First-principles data

Crystal; Space group; System; Method; Result
GaBP2; P3m1; -1.5% isotropic strain within the (0001) plane; r²SCAN; wavenumber of the lowest-lying optical phonon at the Brillouin zone centre (negative if imaginary) 73.72 cm⁻¹
K3RbS2; P-4m2; at p = 0.5 GPa; PBEsol; wavenumber of the lowest-lying optical phonon at the Brillouin zone centre (negative if imaginary) 69.10 cm⁻¹
Sn2Ge3C; P3m1; +2.4% biaxial strain in the (10-10) plane, other dimensions held; r²SCAN; wavenumber of the lowest-lying optical phonon at the Brillouin zone centre (negative if imaginary) 49.53 cm⁻¹
Li2PbGeS3Se; Cm; +1% isotropic strain within the (010) plane; PBEsol; "wavenumber of the lowest-lying optical phonon at the Brillouin zone centre (negative if imaginary) 24.61 cm⁻¹; mean electronic dielectric constant ε∞ 8.281; static refractive index n(0) averaged over directions 2.878"
CdSn3TeSSe2; Amm2; -; r²SCAN; wavenumber of the lowest-lying optical phonon at the Brillouin zone centre (negative if imaginary) -69.61 cm⁻¹
Ga2Al2BAs5; R3m; -; r²SCAN; "wavenumber of the lowest-lying optical phonon at the Brillouin zone centre (negative if imaginary) 47.96 cm⁻¹; direction-averaged lattice contribution to the thermal conductivity at 300 K 17.39 W/m-K; lattice contribution to the thermal conductivity normal to the c axis at 300 K 19.32 W/m-K; Tr(κL)/3 at 300 K with zero isotopic mass variance 17.61 W/m-K"
Hf2Ge2SeS; P4mm; -; LDA; wavenumber of the lowest-lying optical phonon at the Brillouin zone centre (negative if imaginary) 91.52 cm⁻¹
TiNbWAl; P4mm; at p = 2.5 GPa; PET-MAD-S 1.6 (machine-learned potential); wavenumber of the lowest-lying optical phonon at the Brillouin zone centre (negative if imaginary) 149.8 cm⁻¹